Compound	Case	Functional	Bader charge of the Sb atom in charge state +2 [e]	Bader charge of the Sb atom in charge state +1 [e]	Bader charge of the Sb atom in charge state 0 [e]
GaN	substitutional antimony on the gallium site (Sb_{Ga})	r2SCAN	2.40	1.96	1.55